Computed values

Formula & Space group & System & Method & Remark & Substitution energy [eV] \\
\hline
orthorhombic WMnAl$_2$O$_8$ & No. 65 & Ga atom occupying an Al lattice site, site fraction 1/4 & HSE06 hybrid DFT & doubtful: it includes the strain energy of another functional's geometry & 3.09 \\
Zr$_{5}$GaSn$_{3}$ & P6$_{3}$/mcm, no. 193 & Hf-on-Zr substitution (8-fold site), 1 out of 20 & DFT (PBEsol) & - & 0.29 \\
Li2O & Fm-3m & H substituting for O, 1 in 16 & r2SCAN meta-GGA & - & 8.05 \\
NbSe2 & P63/mmc & Al substituting for Nb (site 1 of 2), 1 in 12 & rVV10 & - & 1.10 \\
HfZrMoN$_{3}$ & P$\bar{6}$m2, no. 187 & Ta-on-Zr substitution (site 1 of 2), 1 out of 8 & DFT-LDA & doubtful: it includes the strain energy of another functional's geometry & 0.98 \\
MnAl & Pm$\bar{3}$m, no. 221 & Sn-on-Mn substitution, 1 out of 16 & r2SCAN meta-GGA & - & 2.44 \\
cubic BaFeO$_{3}$ & Pm$\bar{3}$m, no. 221 & Lu-on-Ba substitution, 1 out of 8 & r2SCAN meta-GGA & doubtful: it includes the strain energy of another functional's geometry & -1.84 \\
LaRh$_{3}$ & C2/m, no. 12 & Pt-on-Rh substitution (site 3 of 3), 1 out of 27 & SOGGA & doubtful: it includes the strain energy of another functional's geometry & -0.76 \\
La$_{4}$RuSn & C2/c, no. 15 & Ca-on-La substitution (next to 8 La, 2 Ru and 2 Sn), 1 out of 16 & r2SCAN meta-GGA & doubtful: the cells may differ in a second way, such as a distortion that only some of them made, so their differences needn't come from the stated change & 0.12 \\
Ni3Ti-type TiPt$_{3}$ & - & Pd-on-Pt substitution (site 1 of 2), 1 out of 24 & DFT (PBEsol) & - & 0.14 \\
Cu4TeSe5 & Pmmn & I substituting for Se (next to 4 Cu), 1 in 20 & PET-OMat-S (machine-learned potential) & - & 0.18 \\
MoAl$_{4}$ & P1, no. 1 & Si-on-Al substitution (site 2 of 7), 1 out of 24 & optB88-vdW & doubtful: it includes the strain energy of another functional's geometry & 0.28 \\
Ca$_{2}$Pd$_{6}$Ga & C2/m, no. 12 & Cu-on-Pd substitution (11-fold site), 1 out of 24 & DFT (PBEsol) & - & 0.42 \\
V$_{3}$Ga$_{2}$N & P4$_{1}$32, no. 213 & B-on-N substitution, 1 out of 4 & r2SCAN-L & doubtful: it includes the strain energy of another functional's geometry & 1.69 \\
chalcopyrite CuGaS$_{2}$ & - & Sb-on-S substitution, 1 out of 16 & DFT-LDA & doubtful: it includes the strain energy of another functional's geometry & 2.46 \\
LaCN$_{2}$F & Cmcm, no. 63 & P-on-N substitution, 1 out of 20 & vdW-DF-C09 & doubtful: it includes the strain energy of another functional's geometry & 3.83 \\
In$_{5}$GaSb$_{6}$ & Pmm2, no. 25 & Sn-on-In substitution (site 1 of 3), 1 out of 20 & DFT (PBEsol) & doubtful & 0.39 \\
Ag$_{2}$CuTiS$_{4}$ & I$\bar{4}$2m, no. 121 & Cr-on-Ti substitution, 1 out of 4 & HSE06 hybrid DFT & - & 2.87 \\
LiSr3Ru2O9 & P-3 & Ba substituting for Sr (site 1 of 2), 1 in 9 & DFT (PBEsol) & doubtful: the cell's symmetry or starting geometry may have kept it from a lower structure & 0.01 \\
Ca$_{5}$Pb$_{3}$ & P6$_{3}$/mcm, no. 193 & In-on-Pb substitution, 1 out of 12 & DFT-LDA & doubtful & 0.51 \\
Sc$_{4}$RuAg & P4/mmm, no. 123 & Pt-on-Ru substitution, 1 out of 4 & OFR2 & doubtful: it includes the strain energy of another functional's geometry & -1.04 \\
Sn$_{5}$Ge$_{4}$Si$_{3}$ & Cm, no. 8 & Bi-on-Sn substitution (next to 1 Ge and 3 Sn), 1 out of 15 & DFT (PBEsol) & - & 0.57 \\
Mg$_{2}$Hf$_{2}$Pt$_{3}$ & R3m, no. 160 & Cd-on-Mg substitution (13-fold site), 1 out of 8 & r2SCAN-L & doubtful: it includes the strain energy of another functional's geometry & 0.78 \\
PdNb$_{2}$S$_{4}$Se$_{2}$ & C2/m, no. 12 & Ga-on-Pd substitution, 1 out of 5 & rev-vdW-DF2 & doubtful: it includes the strain energy of another functional's geometry & 0.35 \\